First-principles data

compound, symmetry, case, expt., method, remark, result
Nb2 Ru5 Ti3, "P4/mmm, tetragonal", -, -, DFT (PBEsol), -, bulk modulus K 244 GPa
S, "P3₂21, trigonal", -, "S (Fddd): Young's modulus = 19.5 GPa; S (amorphous, glassy): shear modulus = 2.1 GPa (273 K)", r2SCAN+D3(BJ), -, modulus of rigidity (Hill average) 8.50 GPa; modulus of elasticity (Hill average) 21.75 GPa; elastic stiffness constant C11 13.93 GPa; elastic stiffness constant C12 5.53 GPa; elastic stiffness constant C13 10.22 GPa; elastic stiffness constant C33 128.8 GPa
rorisite (CaFCl), P4/nmm, "neutral F vacancy, 48-atom cell", -, HSE06 hybrid DFT, -, theoretical maximum gap around the Fermi energy 4.759 eV; theoretical HOMO-LUMO gap 1.895 eV; net μ_spin per cell 1 μ_B; largest local spin magnetic moment μ_spin 0.037 μ_B
Ni1 Si2, "Fm3̄m, cubic", "platinum replacing silicon (PtSi), 1 in 32", -, DFT (PBEsol), doubtful, N(E) within ~0.4 eV of E_F 0.271 states/eV per atom
SrAlSiH, -, "(11-20) film, about 8 Å thick", -, DFT (PBEsol), -, a-axis lattice constant 4.796 Å; lattice constant b 7.286 Å; vertical distance between the top and bottom atoms 8.714 Å
S1 Se1 Si1, "P2₁/c, monoclinic", "two-dimensional (2D) nanosheet, 2 layers", -, vdW-DF-cx, -, E_vac − E_VBM 6.26 eV
MgPt2Ni, P4/mmm, "neutral Ni vacancy, 32-atom cell, from the pure elements", -, r2SCAN meta-GGA, -, E_form 1.05 eV
SrSnTeO6, P312, "(11-20) surface, 10.7 Å film", -, HSE06 hybrid DFT, -, E_vac − E_VBM 7.90 eV
As2 Cu1 Se1, "P3m1, trigonal", "two-dimensional (2D) nanosheet, 1 layer", -, rVV10, -, cleavage energy E_cl 0.80 J/m2
Ag6 Au1 Zn2, -, "(110) surface slab, about 11 Å thick (on the ordered crystal's own axes)", -, HISS, -, work function 4.06 eV
B3 Pd7, "P6₃mc, hexagonal", -, -, HSE06 hybrid DFT, -, N(E) within ~0.4 eV of E_F 0.263 states/eV per atom
Ag2 Ba1 Te2(010) surface, "Pnma, orthorhombic", 4.6 Å film, -, HSE06 hybrid DFT, -, theoretical minimum direct energy gap 2.229 eV